{"compound": "Nb₄NiP", "space_group": "P4/mcc, tetragonal", "method": "r2SCAN meta-GGA", "Nb phonon band center [cm⁻¹]": 171, "Ni phonon band center [cm⁻¹]": 229, "P phonon band center [cm⁻¹]": 315}
{"compound": "Hg2CdTeSe2", "space_group": "Cmc21", "method": "r2SCAN+rVV10", "Hg phonon band center [cm⁻¹]": 57, "Cd phonon band center [cm⁻¹]": 96, "Te phonon band center [cm⁻¹]": 109, "Se phonon band center [cm⁻¹]": 145}
{"compound": "olivine-type Mg₂GeS₄", "method": "r2SCAN meta-GGA", "Mg phonon band center [cm⁻¹]": 221, "Ge phonon band center [cm⁻¹]": 215, "S phonon band center [cm⁻¹]": 249}
{"compound": "TiCuSi", "space_group": "Pnma", "method": "r2SCAN meta-GGA", "Ti phonon band center [cm⁻¹]": 227, "Cu phonon band center [cm⁻¹]": 179, "Si phonon band center [cm⁻¹]": 333}
{"compound": "ZrSe₂", "space_group": "P2₁/m, monoclinic", "method": "r2SCAN meta-GGA", "Zr phonon band center [cm⁻¹]": 158, "Se phonon band center [cm⁻¹]": 150}
{"compound": "LiGaI3", "space_group": "P21/m", "method": "r2SCAN+rVV10", "Li phonon band center [cm⁻¹]": 181, "Ga phonon band center [cm⁻¹]": 164, "I phonon band center [cm⁻¹]": 74}
{"compound": "V₂P₄S₁₃", "space_group": "P1̄, triclinic", "method": "r2SCAN+rVV10", "V phonon band center [cm⁻¹]": 221, "P phonon band center [cm⁻¹]": 397, "S phonon band center [cm⁻¹]": 252}
{"compound": "AgCoIrF6", "space_group": "P-31c", "method": "r2SCAN+U", "Ag phonon band center [cm⁻¹]": 87, "Co phonon band center [cm⁻¹]": 210, "Ir phonon band center [cm⁻¹]": 172, "F phonon band center [cm⁻¹]": 313}
{"compound": "YZnAsO", "space_group": "R-3m", "method": "r2SCAN meta-GGA", "Y phonon band center [cm⁻¹]": 165, "Zn phonon band center [cm⁻¹]": 147, "As phonon band center [cm⁻¹]": 176, "O phonon band center [cm⁻¹]": 368}
{"compound": "KFe(CO)₃(CN)₃", "space_group": "R3̄, rhombohedral", "method": "r2SCAN+rVV10", "K phonon band center [cm⁻¹]": 128, "Fe phonon band center [cm⁻¹]": 374, "C phonon band center [cm⁻¹]": 751, "O phonon band center [cm⁻¹]": 457, "N phonon band center [cm⁻¹]": 509}
{"compound": "RbNdTe₂", "space_group": "R3̄m, rhombohedral", "method": "r2SCAN+rVV10", "Rb phonon band center [cm⁻¹]": 76, "Nd phonon band center [cm⁻¹]": 96, "Te phonon band center [cm⁻¹]": 92}
{"compound": "Cs2IrBr4Cl2", "space_group": "I4/mmm", "method": "r2SCAN+rVV10", "average phonon frequency [cm⁻¹]": 118, "ΘD from the first moment of the phonon DOS [K]": 226, "largest phonon band gap [cm⁻¹]": 47, "zero-point energy [meV/atom]": 21.9, "specific heat at constant volume at 298 K [kJ/(kg K)]": 0.255}
{"compound": "CsLa2CuSe4", "space_group": "Cmcm", "method": "r2SCAN+rVV10", "Cs phonon band center [cm⁻¹]": 67, "La phonon band center [cm⁻¹]": 110, "Cu phonon band center [cm⁻¹]": 105, "Se phonon band center [cm⁻¹]": 130}
{"compound": "Ni₂PtS₆", "space_group": "C2/m, monoclinic", "method": "r2SCAN+rVV10", "Ni phonon band center [cm⁻¹]": 259, "Pt phonon band center [cm⁻¹]": 153, "S phonon band center [cm⁻¹]": 278}
{"compound": "CuSc₂B₄O₁₀", "space_group": "P2₁/c, monoclinic", "method": "r2SCAN meta-GGA", "Cu phonon band center [cm⁻¹]": 222, "Sc phonon band center [cm⁻¹]": 266, "B phonon band center [cm⁻¹]": 836, "O phonon band center [cm⁻¹]": 563}
{"compound": "Cr₂SiO₄", "space_group": "Fddd, orthorhombic", "method": "r2SCAN+U", "Cr phonon band center [cm⁻¹]": 227, "Si phonon band center [cm⁻¹]": 585, "O phonon band center [cm⁻¹]": 494}
{"compound": "NiIn₂S₄", "space_group": "Imma, orthorhombic", "method": "r2SCAN meta-GGA", "Ni phonon band center [cm⁻¹]": 155, "In phonon band center [cm⁻¹]": 124, "S phonon band center [cm⁻¹]": 249}
{"compound": "SrCaTi₂Ge₂O₁₀", "space_group": "P2₁, monoclinic", "method": "r2SCAN meta-GGA", "Sr phonon band center [cm⁻¹]": 139, "Ca phonon band center [cm⁻¹]": 197, "Ti phonon band center [cm⁻¹]": 309, "Ge phonon band center [cm⁻¹]": 301, "O phonon band center [cm⁻¹]": 447}
{"compound": "MgCdO₂", "space_group": "Cm, monoclinic", "method": "r2SCAN meta-GGA", "Mg phonon band center [cm⁻¹]": 350, "Cd phonon band center [cm⁻¹]": 122, "O phonon band center [cm⁻¹]": 422}
{"compound": "Ba₂CaF₈", "space_group": "Cm, monoclinic", "method": "r2SCAN meta-GGA", "Ba phonon band center [cm⁻¹]": 102, "Ca phonon band center [cm⁻¹]": 204, "F phonon band center [cm⁻¹]": 217}
{"compound": "AgScF₄", "space_group": "P2₁/c, monoclinic", "method": "r2SCAN meta-GGA", "Ag phonon band center [cm⁻¹]": 73, "Sc phonon band center [cm⁻¹]": 299, "F phonon band center [cm⁻¹]": 262}
{"compound": "GdSF", "space_group": "P4/nmm", "method": "r2SCAN meta-GGA", "Gd phonon band center [cm⁻¹]": 119, "S phonon band center [cm⁻¹]": 250, "F phonon band center [cm⁻¹]": 269}
{"compound": "CoInTiS3", "space_group": "P21/m", "method": "r2SCAN+rVV10", "Co phonon band center [cm⁻¹]": 178, "In phonon band center [cm⁻¹]": 56, "Ti phonon band center [cm⁻¹]": 232, "S phonon band center [cm⁻¹]": 251}
{"compound": "Mg₂HgCdS₄", "space_group": "I4̄2m, tetragonal", "method": "r2SCAN meta-GGA", "Mg phonon band center [cm⁻¹]": 256, "Hg phonon band center [cm⁻¹]": 57, "Cd phonon band center [cm⁻¹]": 99, "S phonon band center [cm⁻¹]": 241}
{"compound": "SnGe₂As₃", "space_group": "C2/m, monoclinic", "method": "r2SCAN+rVV10", "Sn phonon band center [cm⁻¹]": 137, "Ge phonon band center [cm⁻¹]": 183, "As phonon band center [cm⁻¹]": 161}
{"compound": "CaPdAsO6", "space_group": "P312", "method": "r2SCAN meta-GGA", "average phonon frequency [cm⁻¹]": 384, "ΘD from the first moment of the phonon DOS [K]": 736, "largest phonon band gap [cm⁻¹]": 102, "zero-point energy [meV/atom]": 71.4, "specific heat at constant volume at 298 K [kJ/(kg K)]": 0.522}
{"compound": "Tl₂TeI₆", "space_group": "P2₁/c, monoclinic", "method": "r2SCAN+rVV10", "Tl phonon band center [cm⁻¹]": 36, "Te phonon band center [cm⁻¹]": 118, "I phonon band center [cm⁻¹]": 68}
{"compound": "SrCaMo2O8", "space_group": "I-4m2", "method": "r2SCAN meta-GGA", "Sr phonon band center [cm⁻¹]": 150, "Ca phonon band center [cm⁻¹]": 177, "Mo phonon band center [cm⁻¹]": 296, "O phonon band center [cm⁻¹]": 420}
{"compound": "BaMgSn", "space_group": "Pnma, orthorhombic", "method": "r2SCAN meta-GGA", "Ba phonon band center [cm⁻¹]": 76, "Mg phonon band center [cm⁻¹]": 184, "Sn phonon band center [cm⁻¹]": 93}
{"compound": "MnSb2O4", "space_group": "P42/mbc", "method": "r2SCAN+U", "Mn phonon band center [cm⁻¹]": 196, "Sb phonon band center [cm⁻¹]": 159, "O phonon band center [cm⁻¹]": 400}
{"compound": "Cs₃Ir₂H₉", "space_group": "P6₃/mmc, hexagonal", "method": "r2SCAN meta-GGA", "Cs phonon band center [cm⁻¹]": 55, "Ir phonon band center [cm⁻¹]": 108, "H phonon band center [cm⁻¹]": 1110}
{"compound": "KAg₂PS₄", "space_group": "I4̄2m, tetragonal", "method": "r2SCAN meta-GGA", "K phonon band center [cm⁻¹]": 111, "Ag phonon band center [cm⁻¹]": 62, "P phonon band center [cm⁻¹]": 396, "S phonon band center [cm⁻¹]": 237}